DFT results

PBEsol on HSE06 geometries gives Be on Ga's site next to Mn on Ga's site in wurtzite GaN in P63mc (charge +1, spin 1, about Cs symmetry, nucleus: Mn with 4 N at 1.72 to 1.84 Å, part of the defect and with the most spin) (remark: not checked against measurements) a quadrupole coupling eQVzz/h of ⁵⁵Mn of -14.1 MHz.
r2SCAN on HSE06 geometries gives manganese replacing gallium (Mn_Ga) in zinc-blende gallium(III) arsenide (charge -1, spin 5/2, about Td symmetry, nucleus: Mn with 4 As at 2.51 Å, part of the defect and with the most spin) (remark: not checked against measurements) a quadrupole coupling eQVzz/h of ⁵⁵Mn of 0.00 MHz.
DD-PBE0 on HSE06 geometries predicts that manganese replacing silicon (Mn_Si) in sinoite (disilicon dinitride oxide) (charge +1, spin 1, about C1 symmetry, nucleus: Mn with 1 O at 1.68 Å and 3 N at 1.75 to 1.76 Å, part of the defect and with the most spin) (remark: not checked against measurements) has a quadrupole coupling eQVzz/h of ⁵⁵Mn of 16.3 MHz.
DD-PBE0 on HSE06 geometries gives Mn on B's site in BN in F-43m (charge +2, spin 1, about Td symmetry, nucleus: Mn with 4 N at 1.73 Å, part of the defect and with the most spin) (remark: not checked against measurements) a quadrupole coupling eQVzz/h of ⁵⁵Mn of 0.00 MHz.
DD-PBE0 on HSE06 geometries gives manganese replacing magnesium (Mn_Mg) in rock-salt magnesia (charge +2, spin 3/2, about Oh symmetry, nucleus: Mn with 6 O at 1.93 Å, part of the defect and with the most spin) (remark: not checked against measurements) a quadrupole coupling eQVzz/h of ⁵⁵Mn of 0.00 MHz.
PBEsol on HSE06 geometries gives the gallium–manganese complex (Ga_Si–Mn_i) in diamond cubic elemental silicon in Fd-3m, no. 227 (charge 0, spin 2, about Cs symmetry, nucleus: Mn with 9 Si at 2.45 to 2.80 Å and 1 Ga at 2.49 Å, part of the defect and with the most spin) (remark: not checked against measurements) a quadrupole coupling eQVzz/h of ⁵⁵Mn of -21.0 MHz.